When an O atom (neighbours Zn at 1.97 Å (which has 4 O), In at 2.11 Å (6 O), In at 2.22 Å (5 O), In at 2.34 Å (6 O); 2.72 Å from the defect) at an O vacancy holding one H (charge +1; as H on metal; the missing O was bonded to 2 In and 2 Zn; nearest metals Zn at 1.8 Å, Zn at 1.9 Å, In at 2.2 Å, In at 2.6 Å and Ga at 3.4 Å) in a-InGaZnO (In:Ga:Zn = 2:1:2) is calculated with LAK ΔSCF on r2SCAN geometries (remark: not checked against measurements; a learned potential made the glass; without the cell's charged background, about 0.2 eV higher per unit of positive charge), the O 1s core-level shift (CLS) from the mean O binding energy in the pristine film is 0.28 eV.
When the F–P complex (FN–PN) in alpha-GaN (lowest-energy configuration for each charge state) is calculated with HSE06 (remark: not checked against measurements), the lowest principal elastic dipole moment at charge +2 and EF = Ev (positive sign: defect expands the lattice) is 20.9 eV, the intermediate principal component of the defect elastic dipole in charge state +2, Fermi energy at the valence-band maximum, positive for a defect that expands the host is 27.7 eV and the P1 in the +2 charge state for EF = Ev (elastic dipole principal values ordered P1 ≥ P2 ≥ P3, positive for dilatation of the crystal) is 29.8 eV.
When a single layer of NbOI2-type NbOBr2 (at +4% strain along the metal-oxygen chain axis with the other axis held, in a form with the cell's two metals shifted opposite ways, on the polar form's lattice) is calculated with LDA (remark: not checked against measurements), the energy relative to the polar phase is 17.37 meV per 8-atom cell.
When gaseous HfH(NMe2)3⁻ (doublet, anion of: tris(dimethylamido)hydridohafnium) is calculated with ωB97X-D3(BJ) (remark: more diffuse functions might bind the anion more; the ion is at best metastable), the widest angle at hafnium between two Hf–N bonds is 117 deg.
We ran rev-vdW-DF2 on the loss of one H atom from adsorbed CH3CHOH to the Cu(111) surface, leaving CH2CHOH* and H* (remark: not checked against measurements) and found that its ΔE of reaction with adsorbates at infinite separation is -0.03 eV.
When one aluminum atom per cell adsorbed on CsCl-type RuAl(110) (surface cell area 101 Å²) is calculated with LAK + Boltzmann transport (remark: the same calculation in r2SCAN missed its lab check on pure metals), the diffusivity of surface scattering, 1 - p (0 if perfectly specular) is 0.538, the surface-scattering contribution to the resistivity–thickness product per surface, thick-film limit, averaged over current directions is 5.89 μΩ cm nm, the thickness-normalized surface resistivity contribution, Δρ·t per surface, thick film, [001] current direction is 1.96 μΩ cm nm, the thickness-normalized surface resistivity contribution, Δρ·t per surface, thick film, [1-10] current direction is 9.82 μΩ cm nm, the diffuse scattering cross section per defect is 13.1 Å² and the increase in ρt over the clean surface, normalized to 1 defect per nm² is 1.43 μΩ cm nm.
We ran r2SCAN on r2SCAN+rVV10 geometries on one Ar atom in amorphous SiOCN with 11% H (modelled as Si40O40N18C10H14) (at one cell's bottleneck, in a ring of 11 Si, 2 C, 2 N and 7 O atoms, centred 2.28 Å from the nearest atom of the undisturbed glass, closest contact Ar to H 2.42 Å) (remark: not checked against measurements; the glass is a bond-switching model) and found that its activation energy for permeation, from the gas phase to the top of the easiest path through the glass is 0.48 eV and its activation energy for diffusion, from the most stable site to the top of the easiest path through the glass is 0.57 eV.
When Al lattice sites left vacant at random in Al5W (P6322, no. 182) (6.2 defects per 100 lattice sites, i.e. 8% of the Al sublattice) is calculated with PBEsol (remark: many defects may have changed form on relaxing), the root mean square deviation (RMSD) of atomic positions from the lattice sites is 0.27 Å and the largest principal strain against the perfect crystal at equal volume (in any cell, uncertain by up to 2 points) is 0.9 %.
We ran transition-state theory on r2SCAN+rVV10 on bis(ethylcyclopentadienyl)ruthenium adsorbed on a full inhibitor layer of benzenethiol (bound by PhSH → C6H5S* + ½ H2; 2.8 per nm²) on clean TiN(100) (A = 1.78 nm² per cell) (remark: not checked against measurements; with estimated vibrations) and found that its Arrhenius Ea for molecular desorption at 250 °C is 0.70 eV, its log10(A_des / s⁻¹) for molecular desorption at 250 °C is 18.2, its log10[k_des,mol (s⁻¹)] at 150 °C is 9.9, its log10[k_des,mol (s⁻¹)] at 250 °C is 11.5 and its log10[k_des,mol (s⁻¹)] at 350 °C is 12.6.
When P21/c HfO2 co-doped with 3.12% Gd and 3.12% Sc on the cation sublattice, charge-compensated by vacancies on 1.56% of O sites (fully relaxed, single Hf30GdScO63 SQS) is calculated with r2SCAN (remark: not checked against measurements; 4f levels left out), the calculated band gap Eg (counting any defect levels) is 4.1 eV.
When bcc Nb (at the r2SCAN equilibrium geometry) is calculated with r2SCAN + Boltzmann transport with a constant mean free path (remark: not checked against measurements), the orbital MR (B ⊥ I, Bλ = 100 T nm, three-axis average) is 0.18 %, the orbital MR (B ⊥ I, Bλ = 1000 T nm, three-axis average) is 9.2 %, the orbital LMR at B × MFP = 100 T nm (mean of three axes) is 0.086 % and the orbital LMR at B × MFP = 1000 T nm (mean of three axes) is 3.0 %.
When the elementary step P(CH3)3* → P(CH3)2* + CH3* on θ-CuAl2(001) with Al termination is calculated with harmonic transition-state theory on r2SCAN+rVV10//rev-vdW-DF2 (remark: the same calculation in rev-vdW-DF2 missed its lab check on barriers), the decadic logarithm of the forward rate coefficient in s⁻¹ at 200 °C is -4.5, the decadic logarithm of the forward rate coefficient in s⁻¹ at 300 °C is -1.4, the decadic logarithm of the forward rate coefficient in s⁻¹ at 400 °C is 0.8, the log10 kb (s⁻¹ per site, unit coverages) at 300 °C is -3.7 and the log₁₀ of the surface reaction probability per collision from the gas phase at 300 °C is -6.6.
When TiO2 rutile with mixed substitutional and interstitial Ga doping (3 Ti-site Ga and 1 Ga_i per 12 f.u.) (energetically most favorable arrangement found, no external stress, P1 space group, axes of the rutile parent cell with a ≤ b, single-domain fixed-cell response at 0 K) is calculated with LDA (remark: the same calculation in r2SCAN+rVV10 missed its lab check; the rutile cell can't hold a distortion that may lower it; undoped rutile TiO2 comes out much too soft), the effective k value along c over ±1 MV/cm is 75.3, the polarization change ΔP from 0 to 1 MV/cm along the stiffer of the ±c directions is 6.27 μC/cm2, the capacitive energy density on charging to 1 MV/cm along +c or −c, whichever is dielectrically stiffer is 3.05 J/cm³, the induced polarization P_ind at E = 1 MV/cm (along c, softer polarity) is 6.90 μC/cm2 and the stored energy density at 1 MV/cm along c (softer field polarity) is 3.47 J/cm³.
When the etch step (*Si)2(*SiF)SiF + HF(g) → (*Si)(*SiF)SiF2 + *SiH (HF breaking the Si-Si back bond) on Si(100)(2×1)-F, one F atop each dimer atom (surface area of 1.18 nm² per cell) is calculated with HSE06-D3(BJ)//r2SCAN+rVV10 (remark: r2SCAN+rVV10 missed its lab check on barriers), the barrier height measured from the adsorbed state is 1.66 eV, the apparent activation barrier relative to the separated reactants is 1.34 eV and the reverse reaction barrier is 1.90 eV.
We ran r2SCAN+rVV10 with HSE06 band edges + a hydrogenic model with r2SCAN's band mass on the Na interstitial (Na_i) in 2H-WSe2 (dopant-favourable growth limit, μ_Na − μ_Na(elemental) = -1.42 eV) (remark: a lower state may be missing; not checked against measurements) and found that its formation energy (charge 0, Fermi level at VBM) is 2.09 eV.
We ran rev-vdW-DF2 on an ordered monolayer of the amine C12H27N (R-NH2 → RNH2*, R = dodecyl) on bare Ru(0001) surface (remark: this kind of calculation missed its lab check) and found that its packing density with the lowest energy per molecule among 3.97, 4.54 and 5.29 is 3.97 molecules/nm².
When the reaction MoF6 → MoF5* + F* at a full inhibitor layer of acetylacetone (enol) (bound by Hacac → C5H7O2* + H*; 0.7 per nm²) on amorphous SiO2 with 4.1 OH/nm² (1.45 nm² supercell, gas pressure 10 Pa) is calculated with transition-state theory on HSE06-D3(BJ)//r2SCAN+rVV10 (remark: not checked against measurements; from a constrained structure, not a true saddle; one patch of a glass that a learned potential made; the slab has a lower form; with estimated vibrations), the log k (base 10, k in s⁻¹) for the surface reaction from the adsorbed state at 400 °C is 4.4.
When an In atom (neighbours O at 2.12, 2.17, 2.19, 2.24, 2.24 and 2.25 Å; nearest metal In at 3.19 Å; 2.73 Å from the defect) at interstitial H (charge +1; as a hydroxyl; nearest metals In at 2.7 Å, In at 2.7 Å, Ga at 2.9 Å, In at 3.6 Å and Ga at 4.0 Å) in low-density amorphous structure of InGaZnO4 at 5.53 grams per cubic centimetre is calculated with r2SCAN ΔSCF (remark: not checked against measurements; a learned potential made the glass; without the cell's charged background, about 0.2 eV higher per unit of positive charge), the In 3d core-level shift (CLS) from the mean In binding energy in the pristine film is 0.14 eV.
We ran LDA on r2SCAN+rVV10 geometries on an orthorhombic (Pca2_1) Hf0.5Zr0.5O2(001) ferroelectric capacitor with Mo(110) electrodes at zero bias (8 cation planes thick, ordered alloy, bcc Mo strained to fit the film, abrupt single-domain model, polarization counted from cubic fluorite, with Ta in place of all the outermost cations and 1/2 O added for each outermost cation at its top interface, polarized toward the top interface) (remark: the same calculation in HSE06 missed its lab check) and found that its EC − EF at the interface that the polarisation points away from is 1.33 eV, its EC − EF at the interface that the polarisation points towards is 1.00 eV, its hole injection barrier at the electrode from which the polarization points away is 2.65 eV and its hole Schottky barrier height with polarization pointing toward the interface is 2.99 eV.
When outward C diffusion at W(110) (carbon at 1.8 atoms per nm², moving from its lowest energy minimum at depths of 2.15 to 4.3 Å to its lowest at depths up to 2.15 Å) is calculated with BEEF-vdW + harmonic transition-state theory on rescaled rev-vdW-DF2 geometries and vibrations, the log10 of the rate coefficient in 1/s at 200 °C is -5.0, the log10 of the rate coefficient in 1/s at 300 °C is -1.8 and the log10 of the rate coefficient in 1/s at 400 °C is 0.4.
We ran rev-vdW-DF2 on the surface reaction Ta(NH)I5* → TaI5* + NH* on the N termination of ε-phase TaN(10-11) (remark: this method missed its lab check; a pose with a barely broken bond is lower; the path may rise further; the barrier may be far too high, as the path may not begin at the reactant's lowest pose; only an estimate, as no saddle converged; a reactant or product has no intact minimum) and found that its ETS − EIS, with the adsorbed reactant as initial state is 0.26 eV.
When Ru on Rh's site in Rh (Fm-3m) is calculated with PBEsol (remark: this method missed its lab check), the triply degenerate eigenvalue of the elastic dipole tensor (> 0 for dilatation of the crystal) is -0.4 eV.
We ran r2SCAN on the tungsten/tantalum/tungsten junction (all body-centered cubic, (110) interfaces, 7 atomic layers of tantalum) (bottom-up layer order, up to 2.7% applied strain, close-packed rows parallel) (remark: an idealized interface) and found that its out-of-plane separation Δz between adjacent Ta and upper W layers is 2.28 Å and its smallest Ta–W nearest-neighbour separation across the upper Ta/W interface is 2.79 Å.
When the Si interstitial (Si_i) in γ-InSe (R3m, no. 160) is calculated with r2SCAN+rVV10, the Bader charge of the Si atom in charge state +2 is 0.86 e and the Bader charge of the Si atom in charge state 0 is 0.02 e.
We ran HSE06-D3(BJ)//r2SCAN+rVV10 on the ligand transfer F* + AlCl3 → Cl* + AlFCl2, which hands Cl to a top Hf atom (originally bonded to 5 F and 3 O) on HfO2(-111) (monoclinic, fluorinated surface, 18.3 F/nm²) (surface area of 1.31 nm² per cell) (remark: not checked against measurements; the starting site has a lower form; the surface is metastable, as it has a lower form) and found that its adsorption energy of the unreacted molecule (negative = exothermic) is -1.51 eV.
We ran r2SCAN on r2SCAN+rVV10 geometries on a C atom (in C11H24HfN3; bonded to H, 2 C and Hf; one of 5 alike) of reacted HfCp(NMe2)3 (turned into C11H24HfN3 (with H from the slab, on O)) on hydroxylated anatase TiO2(001), with 4.7 terminal OH per nm² (coverage 0.78 per nm²) (remark: the real surface's full reconstruction is left out; other products may be lower) and found that its ground-state QTAIM charge of C is -0.20 e, its atoms-in-molecules (AIM) charge on C with the core vacancy present and its charge counted is -1.28 e, its Bader electrons gained by the adsorbate upon core-hole creation (overestimates the charge transfer) is 0.09 and its initial-state C 1s CLS range over like atoms (max − min) is 0.17 eV.
When orthorhombic Ru2Si3 is calculated with rev-vdW-DF2, the nearest-neighbour Ru-Ru distance is 2.874 Å, the minimum Ru-Si distance is 2.330 Å and the nearest-neighbour Si-Si distance is 2.652 Å.
We ran transition-state theory on rev-vdW-DF2//r2SCAN+rVV10 on tetrakis(dimethylamido)hafnium adsorbed on a full inhibitor layer of bis(dimethylamino)dimethylsilane (bound by SiMe2(NMe2)2 + 2 H* → SiC4H13N* + C2H7N; 2.0 per nm²), less one molecule per cell, on W native oxide, modeled as a-WO3 with 4.1 OH/nm² (A = 1.46 nm² per cell) (remark: not checked against measurements; one patch of a glass that a learned potential made; with estimated vibrations) and found that its Arrhenius Ea for molecular desorption at 250 °C is 0.71 eV, its log10[k_des,mol (s⁻¹)] at 150 °C is 10.6 and its log10[k_des,mol (s⁻¹)] at 250 °C is 12.2.
We ran B2GP-PLYP-D3(BJ)//ωB97X-D3(BJ) on the gas-phase ion-pair formation e⁻ + HfCl2(OEt) → HfCl(OEt)⁺ + Cl⁻ + e⁻ (remark: not checked against measurements) and found that its thermodynamic threshold (T = 0 K) is 8.32 eV.
We ran r2SCAN+rVV10 on HfCp2Cl2 adsorbed on amorphous Si3N4 with 4.3 NH2 and 4.3 NH per nm² (intact molecule, surface coverage 0.86 nm^-2) (remark: one small patch, and a learned potential made the glass; the surface is metastable, as it has a lower form) and found that its adsorption-induced deformation energy of the surface is 0.10 eV, its adsorbate contribution to the deformation energy is 0.03 eV, its interaction energy between the distorted adsorbate and distorted surface is -1.04 eV and its adsorption energy contribution from nonlocal vdW correlation is -0.52 eV.
When substitutional Zr_Hf defect at the (100) 180° domain wall of Pca2_1 HfO2 (defect at (0, 0, 0) of the nonpolar prototype cell, charge state 0, one per 51 Å² of a wall that preserves the tetragonal pattern and polar-layer registry) is calculated with r2SCAN+rVV10 (remark: not checked against measurements), the magnitude of the defect energy difference between the two domains is 0.000 eV.
We ran B3LYP-D4/C-PCM on the second transition state in the aqueous cleavage of the Si-O bond of Si(C2H5)(OH)2-OSiH3 (a cluster model of a low-k film or a silane's monolayer) by H3PO4 (3 further explicit waters, etchant at 1 mol/L, associative path; at this point: Si-O breaks and 3 H transfers) and found that its silicon–oxygen separation along the bond to the leaving group is 1.956 Å and its imag. freq. (abs. value) is 269 cm⁻¹.